Calculated properties

compound	system	functional	remark	result
otherwise H-passivated Si(001)-2×1 surface with non-rebonded SB steps	reaction BH3(g) → BH2* + H* (dissociative adsorption) at two neighbouring atoms of a step's edge (bare Si and bare Si), in-plane supercell area 4.73 nm²	HSE06-D3(BJ)//r²SCAN+rVV10	r2SCAN+rVV10 missed its lab check on barriers; a barrierless path may exist; a spin crossing wasn't calculated; the saddle may be that of another motion	activation barrier (from the adsorbed state) 0.01 eV; transition-state energy (relative to the separated reactants) -1.14 eV; reverse barrier 0.97 eV
methylated amorphous SiO2 (a model of SiOCH), with 2.8 Si-CH3 and 1.4 OH per nm²	reaction O-H* + AlCl3 → O-AlCl2* + HCl, 1.45 nm² cell	HSE06-D3(BJ)//r²SCAN+rVV10	r2SCAN+rVV10 missed its lab check on barriers; a lower path may exist; one patch of a glass that a learned potential made; the slab may have a lower form	activation barrier (from the adsorbed state) 0.81 eV; transition-state energy (relative to the separated reactants) -0.71 eV
β-Si3N4(0001) with 6.0 OH and 6.0 NH per nm², carrying the product of O-H* + Ru(EtCp)2 → O-Ru(EtCp)* + EtCpH	reaction Ru(EtCp)* + H2 → RuH(EtCp)* + H* (with that H on an atom that held the fragment), in-plane cell area 1.50 nm²	HSE06-D3(BJ)//r²SCAN+rVV10	not checked against measurements; includes a rearrangement of the surface; the slab has a lower form	activation barrier (from the adsorbed state) 1.02 eV
otherwise hydrogen-covered germanium (001)-(2×1) surface	reaction Si2H6(g) → SiH3* + SiH3* (dissociative adsorption; SiH3 goes to the Ge atom and SiH3 to the Si atom) at the two atoms of one dimer (bare Ge and bare Si), in-plane supercell area 2.56 nm²	HSE06-D3(BJ)//r²SCAN+rVV10 with a ωB97M-V cluster correction	r2SCAN+rVV10 missed its lab check on barriers	activation barrier (from the adsorbed state) 0.99 eV; transition-state energy (relative to the separated reactants) 0.33 eV; reverse barrier 2.83 eV; overall barrier (largest rise from any state to a later one) 0.99 eV
amorphous Al₂O₃ surface bearing 7.2 OH groups per nm²	reaction SnCl4 → SnCl3* + Cl*, in-plane cell area 1.11 nm²	optB88-vdW//r²SCAN+rVV10	r2SCAN+rVV10 missed its lab check on barriers; one patch of a glass that a learned potential made; other bonds change too; the slab has a lower form	activation barrier (from the adsorbed state) 0.52 eV; transition-state energy (relative to the separated reactants) -0.98 eV
bare IrO2(110)	etch step CH3F(g) → CH3 (on 1 O) + F (on 1 Ir) (CH3F breaking its C-F bond), 1.20 nm² cell	r²SCAN+rVV10	not checked against measurements; a lower path may exist; a structure isn't fully relaxed	activation barrier (from the adsorbed state) 1.48 eV; transition-state energy (relative to the separated reactants) 0.34 eV; reverse barrier 2.83 eV
clean TiN(100)	reaction [C2H5O]* + MoOCl4 → Cl* + [C2H5O]MoOCl3 at a full inhibitor layer of ethanol (bound by EtOH → C2H5O* + ½ H2; 6.7 per nm²), in-plane cell area 1.78 nm²	optB88-vdW//r²SCAN+rVV10	not checked against measurements; from a constrained structure, not a true saddle; the adsorbed precursor is ionized, so this holds only at about one per cell	activation barrier (from the adsorbed state) 2.23 eV